Calculated properties

Compound; System; Theory; Remark; E_ads of the molecule (negative = bound) [eV]
amorphous SiO2 surface bearing 4.1 OH groups per nm²; WCl5 adsorbed, 1.45 nm² cell; r²SCAN+rVV10; "not checked against measurements; one patch of a glass that a learned potential made; the slab has a lower form"; -1.17